First-principles data

crystal	symmetry	system	functional	remark	germanium-73 hyperfine tensor eigenvalue closest to zero [MHz]	germanium-73 hyperfine tensor eigenvalue with the middle absolute value [MHz]	largest-magnitude principal value of the ⁷³Ge hyperfine tensor [MHz]
α-Ge	-	Vac_Ge-Vac_Ge, at the measured lattice, charge -3, spin 1/2, about C1 symmetry, nucleus: Ge with 3 Ge at 2.48 to 2.50 Å, 3.34 Å from the atom with the most spin	HSE06	probably depends on the cell's size; sensitive to the k-mesh; rough, as it's sensitive to the k-mesh; the isotropic part lacks core polarization	-82.0	-82.7	-95.0
zincblende Si₀.₅Ge₀.₅	-	Vac_Si, an ordered alloy, charge +1, spin 1/2, about C3v symmetry, nucleus: Ge with 3 Si at 2.41 Å, with the most spin	HSE06	sensitive to the k-mesh; rough, as it's sensitive to the k-mesh; the isotropic part lacks core polarization	-162	-162	-222
rutile GeO2	P42/mnm	Al on Ge's site, charge 0, spin 1/2, about Cs symmetry, nucleus: Ge with 6 O at 1.83 to 2.02 Å, 2.02 Å from the atom with the most spin	HSE06	the isotropic part lacks core polarization	5.06	5.20	5.68